First-principles data

The reaction SiH4(g) → SiH3* + H* (dissociative adsorption) at the two atoms of the upper terrace's last dimer (bare Si and bare Si) on clean 2×1-reconstructed Si(001) surface containing rebonded SB steps (4.73 nm² supercell) was studied in rev-vdW-DF2//r²SCAN+rVV10 (remark: not checked against measurements; the steps were kept buckled, though a level form with spins is lower in some methods), where its precursor-state adsorption energy before reaction (negative = bound) equals -0.41 eV and its energy change on going from the separated reactants to the product equals -1.93 eV.